First-principles data

Compound  Case  Theory  Remark  Result
a-In–Ga–Zn–O with cation ratio In:Ga:Zn = 1:2:1  O atom (bonded to 1 In, 2 Ga and 1 Zn; 3.13 Å from the defect) at an O vacancy (charge 0; the missing O was bonded to 1 In, 2 Ga and 1 Zn; nearest metals Ga at 1.6 Å, In at 1.7 Å, Ga at 2.5 Å, Zn at 2.6 Å and In at 3.8 Å)  LAK on r2SCAN geometries  such values missed their lab check; a learned potential made the glass  ¹⁷O quadrupole coupling C_Q (eQV_zz/h) 1.83 MHz
a-InGaZnO4  O atom (bonded to 1 Ga and 2 Zn; 2.72 Å from the defect) at an O vacancy (charge 0; the missing O was bonded to 1 In, 1 Ga and 2 Zn; nearest metals Ga at 1.7 Å, Zn at 1.8 Å, Zn at 2.3 Å, In at 2.4 Å and Zn at 3.2 Å)  HSE06 on r2SCAN geometries  such values missed their lab check; a learned potential made the glass  ¹⁷O quadrupole coupling C_Q (eQV_zz/h) -4.85 MHz
amorphous indium-gallium oxide (1:1 In:Ga)  O atom (bonded to 2 In and 1 Ga at 1.85 to 2.22 Å), defect-free, melt-quenched sample 2  r2SCAN with semicore states  such values missed their lab check; a learned potential made the glass; the sign means little, as η is near 1  ¹⁷O quadrupole coupling C_Q (eQV_zz/h) 2.86 MHz
a-In–Ga–Zn–O with cation ratio In:Ga:Zn = 1:1:2  O atom (bonded to 1 In and 2 Ga; 2.79 Å from the defect) at interstitial H (charge +1; as a hydroxyl; nearest metals Zn at 2.3 Å, Ga at 2.4 Å, Ga at 2.7 Å, Zn at 2.9 Å and Zn at 3.1 Å)  r²SCAN  such values missed their lab check; a learned potential made the glass; includes a lasting rearrangement of the glass  ¹⁷O quadrupole coupling C_Q (eQV_zz/h) 5.35 MHz; electric-field-gradient (EFG) asymmetry η 0.14
a-Ga2O3  O atom (bonded to 3 Ga at 1.85 to 1.92 Å) (the lower in coupling of 2 such), defect-free, melt-quenched sample 4  r²SCAN  such values missed their lab check; a learned potential made the glass  ¹⁷O quadrupole coupling C_Q (eQV_zz/h) 5.72 MHz; electric-field-gradient (EFG) asymmetry η 0.27
a-In–Ga–Zn–O with cation ratio In:Ga:Zn = 10:1:1  O atom (bonded to 3 In and 1 Ga; 3.21 Å from the defect) at interstitial H (charge -1; as H on metal; nearest metals In at 1.8 Å, In at 1.9 Å, Ga at 3.1 Å, Ga at 3.3 Å and In at 3.3 Å)  LAK on r2SCAN geometries  such values missed their lab check; a learned potential made the glass; usually not the lowest form at this charge; includes a lasting rearrangement of the glass; the sign means little, as η is near 1  ¹⁷O quadrupole coupling C_Q (eQV_zz/h) 2.31 MHz
a-In–Ga–Zn–O with cation ratio In:Ga:Zn = 2:1:2  O atom (bonded to 1 In, 1 Ga and 2 Zn; 2.94 Å from the defect) at an O vacancy (charge 0; the missing O was bonded to 2 In, 1 Ga and 1 Zn; nearest metals Zn at 1.5 Å, In at 1.9 Å, Ga at 2.5 Å, In at 2.6 Å and Zn at 3.1 Å)  r²SCAN  such values missed their lab check; a learned potential made the glass  ¹⁷O quadrupole coupling C_Q (eQV_zz/h) -1.46 MHz; electric-field-gradient (EFG) asymmetry η 0.38
amorphous In-Ga-Zn oxide (In:Ga:Zn = 4:2:3)  O atom (bonded to 1 In and 3 Zn at 1.91 to 2.13 Å), defect-free, quenched sample 1  HSE06 on r2SCAN geometries  such values missed their lab check; a learned potential made the glass  ¹⁷O quadrupole coupling C_Q (eQV_zz/h) -2.32 MHz
a-In–Ga–Zn–O with cation ratio In:Ga:Zn = 5:1:3  O atom (bonded to 1 In and 2 Ga; 3.40 Å from the defect) at interstitial H (charge -1; as a hydroxyl; nearest metals Zn at 2.5 Å, Zn at 2.6 Å, Zn at 2.6 Å, In at 2.9 Å and In at 2.9 Å)  LAK on r2SCAN geometries  such values missed their lab check; a learned potential made the glass; metals trap two of the electrons, and in HSE06 such forms are almost never as stable as charge +1; includes a lasting rearrangement of the glass  ¹⁷O quadrupole coupling C_Q (eQV_zz/h) 4.66 MHz
amorphous indium-zinc oxide (1:3 In:Zn)  O atom (bonded to 2 In and 2 Zn; 2.94 Å from the defect) at interstitial H (charge -1; as H on metal; nearest metals Zn at 1.6 Å, Zn at 1.9 Å, In at 2.7 Å, Zn at 2.9 Å and Zn at 2.9 Å)  LAK on r2SCAN geometries  such values missed their lab check; a learned potential made the glass; usually not the lowest form at this charge; includes a lasting rearrangement of the glass  ¹⁷O quadrupole coupling C_Q (eQV_zz/h) 1.79 MHz
amorphous In-Ga-Zn oxide (In:Ga:Zn = 1:3:2)  O atom (bonded to 1 Ga and 2 Zn at 1.81 to 1.99 Å), defect-free, quenched sample 3  HSE06 on r2SCAN geometries  such values missed their lab check; a learned potential made the glass  ¹⁷O quadrupole coupling C_Q (eQV_zz/h) 6.43 MHz
amorphous indium-gallium oxide (1:5 In:Ga)  O atom (bonded to 3 Ga; 3.09 Å from the defect) at interstitial H (charge -1; as a hydroxyl; nearest metals Ga at 2.6 Å, Ga at 2.6 Å, Ga at 2.7 Å, Ga at 2.8 Å and Ga at 2.8 Å)  LAK on r2SCAN geometries  such values missed their lab check; a learned potential made the glass; metals trap two of the electrons, and in HSE06 such forms are almost never as stable as charge +1; includes a lasting rearrangement of the glass  ¹⁷O quadrupole coupling C_Q (eQV_zz/h) -3.68 MHz
amorphous In-Ga-Zn oxide (In:Ga:Zn = 2:1:1)  O atom (bonded to 2 In and 1 Zn; 3.39 Å from the defect) (the lower in coupling of 2 such) at an O vacancy (charge +2; the missing O was bonded to 4 In; nearest metals In at 2.1 Å, In at 2.2 Å, In at 2.6 Å, In at 2.9 Å and In at 3.5 Å)  LAK on r2SCAN geometries  such values missed their lab check; a learned potential made the glass  ¹⁷O quadrupole coupling C_Q (eQV_zz/h) 3.10 MHz
amorphous indium-gallium oxide (1:2 In:Ga)  O atom (bonded to 2 In and 1 Ga; to 2 In and 2 Ga without the defect; 3.71 Å from the defect) at an O vacancy holding one H (charge -1; as H on metal; the missing O was bonded to 2 In and 1 Ga; nearest metals Ga at 1.5 Å, In at 2.0 Å, In at 2.4 Å, Ga at 3.0 Å and Ga at 3.4 Å)  r²SCAN  such values missed their lab check; a learned potential made the glass; metals trap two of the electrons, and in HSE06 such forms are almost never as stable as charge +1  ¹⁷O quadrupole coupling C_Q (eQV_zz/h) 4.58 MHz; electric-field-gradient (EFG) asymmetry η 0.65
a-In–Ga–Zn–O with cation ratio In:Ga:Zn = 2:3:1  O atom (bonded to 1 In and 2 Ga; 3.19 Å from the defect) at an O vacancy (charge 0; the missing O was bonded to 1 In and 2 Ga; nearest metals Ga at 1.4 Å, Ga at 1.7 Å, In at 2.3 Å, Ga at 3.5 Å and Zn at 3.6 Å)  LAK on r2SCAN geometries  such values missed their lab check; a learned potential made the glass  ¹⁷O quadrupole coupling C_Q (eQV_zz/h) 5.71 MHz
a-In–Ga–Zn–O with cation ratio In:Ga:Zn = 4:1:1  O atom (bonded to 4 In; 2.94 Å from the defect) (the higher in coupling of 2 such) at interstitial H (charge +1; as a hydroxyl; nearest metals In at 2.5 Å, In at 2.6 Å, In at 2.8 Å, Ga at 3.1 Å and In at 3.1 Å)  LAK on r2SCAN geometries  such values missed their lab check; a learned potential made the glass; the sign means little, as η is near 1  ¹⁷O quadrupole coupling C_Q (eQV_zz/h) 2.54 MHz